Calculated properties

the reaction ZrI2* → ZrI* + I* on Si-terminated ZrSi2(021) (axes c < a < b)
functional: RPBE//rev-vdW-DF2
Ea from the adsorbed reactant: 0.52 eV